Computed values

LAK on r2SCAN geometries gives an O atom (bonded to 1 In, 1 Ga and 1 Zn; 2.92 Å from the defect) at an O vacancy holding one H (charge -1; as H on metal; the missing O was bonded to 1 In, 1 Ga and 1 Zn; nearest metals Ga at 1.7 Å, Zn at 1.9 Å, Zn at 2.9 Å, In at 3.2 Å and In at 3.6 Å) in reduced-density amorphous InGaZnO$_{4}$ (ρ = 5.24 g cm⁻³) (remark: such values missed their lab check; a learned potential made the glass; it may ionize in a larger cell; metals trap two of the electrons, and in HSE06 such forms are almost never as stable as charge +1) a quadrupole coupling C_Q of ¹⁷O of 4.23 MHz.

LAK on r2SCAN geometries predicts that an O atom (bonded to 2 In, 1 Ga and 1 Zn; to 2 In, 2 Ga and 1 Zn without the defect; 2.35 Å from the defect) at an O vacancy (charge 0; the missing O was bonded to 2 In and 1 Ga; nearest metals Ga at 1.4 Å, In at 1.8 Å, In at 2.3 Å, Zn at 2.7 Å and Zn at 3.4 Å) in amorphous In-Ga-Zn-O (In:Ga:Zn = 4:2:3) (remark: such values missed their lab check; a learned potential made the glass) has a quadrupole coupling C_Q of ¹⁷O of 2.24 MHz.

LAK on r2SCAN geometries predicts that an O atom (bonded to 4 In; 3.29 Å from the defect) at an O vacancy (charge +2; the missing O was bonded to 4 In; nearest metals In at 2.3 Å, In at 2.4 Å, In at 2.4 Å, In at 2.8 Å and In at 3.4 Å) in amorphous In-Ga-Zn-O (In:Ga:Zn = 10:1:1) (remark: such values missed their lab check; a learned potential made the glass) has a quadrupole coupling C_Q of ¹⁷O of -1.42 MHz.